First-principles data

Calculations on an F atom (bonded to C; one of 7 alike) of intact adsorbed octafluorocyclobutane on clean α-Al<sub>2</sub>O<sub>3</sub>(0001) slab (adsorbed at an areal density of 0.73/nm²) with r2SCAN ΔSCF on r2SCAN+rVV10 geometries (remark: not checked against measurements; less sure, as electrons probably drifted into a level that the hole pulls down) yield a F 1s binding energy shift relative to F bonded to C in gas-phase C<sub>4</sub>F<sub>8</sub> of -0.05 eV and a final-state contribution to the F 1s core-level shift relative to F bonded to C in gas-phase C<sub>4</sub>F<sub>8</sub> of -0.69 eV.

With PBEsol ΔSCF on r2SCAN+rVV10 geometries, we obtain for an F atom (bonded to C of the surface) of reacted ClF3 (split into ClF (with no bond to the surface), CH3F (with CH3 from the slab, with no bond to the surface) and F (on Si)) on amorphous SiO<sub>2</sub> surface at a coverage of 4.1 Si-CH<sub>3</sub> groups per nm² (adsorbed at an areal density of 0.69/nm²) (remark: not checked against measurements; one small patch, and a learned potential made the glass; other products may be lower) a ΔE<sub>B</sub>(F 1s) vs. the mean for inequivalent Cl-bound F in ClF<sub>3</sub>(g) of -1.96 eV.

Calculations on an F atom (bonded to 3 Ru of the surface; one of 3 alike) of the adsorbed product of the step WF4* → WF3* + F* (earlier: WF6 dissociates at its bond to F, then the fragment gives F to the face) on clean Ru(0001) surface (adsorbed at an areal density of 0.99/nm²) with PBEsol ΔSCF on r2SCAN+rVV10 geometries (remark: not checked against measurements; the product may have lower forms) yield a F 1s binding energy shift relative to F bonded to W in gas-phase WF<sub>6</sub> (work function of the adsorbate-free surface added) of -4.86 eV.

With HSE06 ΔSCF on r2SCAN+rVV10 geometries, we obtain for an F atom (in C4F5; bonded to C; F-C 1.36 Å) of reacted hexafluorobutadiene (split into C4F5 (on Si) and F (on Si)) on Si(100)-(2×1), with one OH and one H on each dimer, and every OH on the same side of the row (coverage 0.85 per nm²) (remark: not checked against measurements; other products may be lower) a F 1s binding energy shift vs. C-bonded F in gaseous C<sub>4</sub>F<sub>6</sub> (F–C bond length 1.35 Å) of -2.00 eV.